Simulation summary

| crystal | symmetry | functional | remark | result |
|---|---|---|---|---|
| O5 P1 Rb1 V1 | P212121 | r²SCAN+U and HSE06 | - | electronic permittivity 2.57; ionic permittivity 2.82; refractive index 1.60; birefringence 0.094; reflectance below the gap 0.054; electronic polarisability 10.3 Å³ per formula unit |
| Sr2Fe(BO3)2 | C2/m | r²SCAN+U and HSE06 | has imaginary modes | electronic permittivity 3.13; refractive index 1.77; birefringence 0.089; reflectance below the gap 0.077; electronic polarisability 12.7 Å³ per formula unit; highest polar longitudinal frequency 1394 cm-1 |
| manganese zirconium fluoride Mn2ZrF8 | I-4 | HSE06 | - | electronic permittivity 2.44; refractive index 1.56; birefringence 0.006; reflectance below the gap 0.048; electronic polarisability 10.5 Å³ per formula unit |
| barium platinum sulfide Ba6PtS5 | C2/m | HSE06 | - | electronic permittivity 4.84; refractive index 2.20; birefringence 0.001; reflectance below the gap 0.141; electronic polarisability 52.3 Å³ per formula unit |